| formula | symmetry | system | functional | remark | smallest-magnitude principal value of the ⁹¹Zr hyperfine tensor [MHz] | intermediate-magnitude principal value of the ⁹¹Zr hyperfine tensor [MHz] | ⁹¹Zr principal hyperfine coupling constant of largest magnitude [MHz] |
|---|---|---|---|---|---|---|---|
| monoclinic ZrO2 | P21/c | N on O's site next to Y on Zr's site, charge +1, spin 1/2, on the O site with 3 Zr at a mean 2.09 Å, about C1 symmetry, nucleus: Zr with 7 O at 2.07 to 2.32 Å, 3.19 Å from the atom with the most spin | hybrid DFT (HSE06) | the isotropic part is numerically unsure by about 3 MHz; the isotropic part lacks core polarization | -11.1 | -11.2 | -16.7 |